Calculated properties

We ran MACE-MPA-0 (machine-learned potential) on orthorhombic Ni5CoOsMn (#25) and found that its bulk modulus B_0 is 206 GPa.

When a two-dimensional crystal of InTe (under an in-plane biaxial strain of +2%) is calculated with PW91 (remark: without LO-TO splitting), the highest phonon wavenumber at q = 0 (without LO–TO splitting) is 191 cm-1.

We ran LDA on SnAg2Cu (Fm-3m) (at 12 GPa) and found that its D(E) averaged from about 0.2 eV below to about 0.2 eV above E_F is 0.201 states/eV per atom.

When orthorhombic GaSBr (#59) is calculated with rVV10, the lowest q = 0 optical phonon frequency ν_opt (minus sign if imaginary) is -108.8 cm-1.